Calculated properties

With HSE06, we obtain for substitutional gallium next to interstitial chromium in Si (charge-state-specific ground-state geometry) a (+1/0) charge transition level above the VBM at -1.5% hydrostatic volume change of 0.270 eV, a (+1/0) charge transition level above the VBM at +1.5% hydrostatic volume change of 0.272 eV, an ε(+1/0) − E_VBM at -2% (001) biaxial strain, lowest-energy orientation of 0.259 eV, an ε(+1/0) − E_VBM at +2% (001) biaxial strain, lowest-energy orientation of 0.172 eV, an ε(+1/0) − E_VBM for the lowest-energy orientation under [110] uniaxial stress at -1% strain of 0.230 eV and an ε(+1/0) − E_VBM for the lowest-energy orientation under [110] uniaxial stress at +1% strain of 0.250 eV.
With HSE06, we obtain for vanadium substituting for gallium in GaSb (charge-state-specific ground-state geometry) (remark: not checked against measurements) a (0/-1) charge transition level above the VBM at -1.5% hydrostatic volume change of 0.557 eV, a (0/-1) charge transition level above the VBM at +1.5% hydrostatic volume change of 0.537 eV, an ε(0/-1) − E_VBM at -2% (001) biaxial strain, lowest-energy orientation of 0.455 eV, an ε(0/-1) − E_VBM at +2% (001) biaxial strain, lowest-energy orientation of 0.346 eV, an ε(0/-1) − E_VBM for the lowest-energy orientation under [110] uniaxial stress at -1% strain of 0.478 eV and an ε(0/-1) − E_VBM for the lowest-energy orientation under [110] uniaxial stress at +1% strain of 0.476 eV.
With HSE06, we obtain for fluorine substituting for oxygen next to fluorine substituting for oxygen in wurtzite BeO (charge-state-specific ground-state geometry) (remark: not checked against measurements) a (0/-2) charge transition level above the VBM at -1.5% hydrostatic volume change of 8.338 eV, a (0/-2) charge transition level above the VBM at +1.5% hydrostatic volume change of 8.141 eV, an ε(0/-2) − E_VBM at -2% biaxial (001) strain of 8.198 eV, an ε(0/-2) − E_VBM at +2% biaxial (001) strain of 8.098 eV, an ε(0/-2) − E_VBM for the lowest-energy orientation under [100] uniaxial stress at -1% strain of 8.192 eV and an ε(0/-2) − E_VBM for the lowest-energy orientation under [100] uniaxial stress at +1% strain of 8.202 eV.
With HSE06, we obtain for germanium substituting for gallium next to lithium substituting for gallium in GaN (charge-state-specific ground-state geometry) (remark: its two charges lie on unlike sites or axes; not checked against measurements) a (+1/0) charge transition level above the VBM at -1.5% hydrostatic volume change of 0.236 eV, a (+1/0) charge transition level above the VBM at +1.5% hydrostatic volume change of 0.288 eV, an ε(+1/0) − E_VBM at -2% biaxial (001) strain of 0.166 eV, an ε(+1/0) − E_VBM at +2% biaxial (001) strain of 0.245 eV, an ε(+1/0) − E_VBM for the lowest-energy orientation under [100] uniaxial stress at -1% strain of 0.232 eV and an ε(+1/0) − E_VBM for the lowest-energy orientation under [100] uniaxial stress at +1% strain of 0.258 eV.
With HSE06, we obtain for magnesium substituting for gallium next to an arsenic vacancy in GaAs (charge-state-specific ground-state geometry) (remark: the spin is unsure) a (-1/-2) charge transition level above the VBM at -1.5% hydrostatic volume change of 1.052 eV, an ε(-1/-2) − E_VBM at -2% (001) biaxial strain, lowest-energy orientation of 0.837 eV and an ε(-1/-2) − E_VBM for the lowest-energy orientation under [110] uniaxial stress at -1% strain of 0.968 eV.
With HSE06, we obtain for P on Ge's site next to a vacancy of Ge in diamond-cubic Ge in Fd-3m (in its lowest form at each charge) (remark: the spin is unsure) a (-1/-2) charge transition level above the VBM at -1.5% hydrostatic volume change of 0.442 eV, a (-1/-2) charge transition level above the VBM at +1.5% hydrostatic volume change of 0.451 eV, an ε(-1/-2) − E_VBM at -2% (001) biaxial strain, lowest-energy orientation of 0.271 eV, an ε(-1/-2) − E_VBM at +2% (001) biaxial strain, lowest-energy orientation of 0.231 eV, an ε(-1/-2) − E_VBM for the lowest-energy orientation under [110] uniaxial stress at -1% strain of 0.335 eV and an ε(-1/-2) − E_VBM for the lowest-energy orientation under [110] uniaxial stress at +1% strain of 0.405 eV.
With HSE06, we obtain for fluorine substituting for oxygen next to tantalum substituting for hafnium in ordered Hf0.5Zr0.5O2 in Pc, monoclinic (ordered phase of the alloy, minimum-energy defect configuration at each q) (remark: the pair may not be bound; the supercell may bias an open shell's anisotropy; its two charges lie on unlike sites or axes; not checked against measurements) a (+1/-2) charge transition level above the VBM at -1.5% hydrostatic volume change of 4.950 eV, a (+1/-2) charge transition level above the VBM at +1.5% hydrostatic volume change of 4.892 eV, an ε(+1/-2) − E_VBM at -2% biaxial (001) strain of 4.914 eV, an ε(+1/-2) − E_VBM at +2% biaxial (001) strain of 4.921 eV, a thermodynamic transition level ε(+1/-2) relative to the valence band maximum, uniaxial stress along [100] giving -1% strain of 4.891 eV and a thermodynamic transition level ε(+1/-2) relative to the valence band maximum, uniaxial stress along [100] giving +1% strain of 4.942 eV.
With HSE06, we obtain for Si on Hf's site next to interstitial H in HfSiO4 in I41/amd (in its lowest form at each charge) (remark: not checked against measurements) a (+1/-1) charge transition level above the VBM at -1.5% hydrostatic volume change of 4.091 eV, a (+1/-1) charge transition level above the VBM at +1.5% hydrostatic volume change of 3.783 eV, an ε(+1/-1) − E_VBM at -2% biaxial (001) strain of 4.412 eV, an ε(+1/-1) − E_VBM at +2% biaxial (001) strain of 3.448 eV, an ε(+1/-1) − E_VBM for the lowest-energy orientation under [100] uniaxial stress at -1% strain of 4.071 eV and an ε(+1/-1) − E_VBM for the lowest-energy orientation under [100] uniaxial stress at +1% strain of 3.854 eV.
Calculations on magnesium substituting for silicon next to silicon on the nitrogen site in β-Si3N4 (charge-state-specific ground-state geometry) with HSE06 (remark: the supercell may bias an open shell's anisotropy; not checked against measurements) yield a (+1/0) charge transition level above the VBM at -1.5% hydrostatic volume change of 3.158 eV, a (+1/0) charge transition level above the VBM at +1.5% hydrostatic volume change of 2.947 eV, an ε(+1/0) − E_VBM at -2% biaxial (001) strain of 3.398 eV, an ε(+1/0) − E_VBM at +2% biaxial (001) strain of 2.754 eV, an ε(+1/0) − E_VBM for the lowest-energy orientation under [100] uniaxial stress at -1% strain of 3.104 eV and an ε(+1/0) − E_VBM for the lowest-energy orientation under [100] uniaxial stress at +1% strain of 2.988 eV.